First-principles data

o-MgB₁₂C₂, 300 K
functional: r²SCAN
wavenumber below which vibrational modes carry 50% of the heat current: 158 cm⁻¹
wavenumber below which vibrational modes carry 90% of the heat current: 419 cm⁻¹